{"compound": "Au2Ga2HfZr", "space_group": "P-6m2", "method": "r²SCAN+rVV10", "net moment [μB/atom]": 0.0}